DFT results

[r2SCAN] monoclinic hafnium oxide, Ag at an interstitial site (Ag_{i}), charge +1, atom: Hf with 7 O at 2.07 to 2.24 Å and 1 Ag at 2.65 Å, 2.6 Å from the defect: net Bader charge on Hf in the ground state = 2.59 e, Hf Bader charge variation ΔQ with respect to the perfect lattice = -0.06 e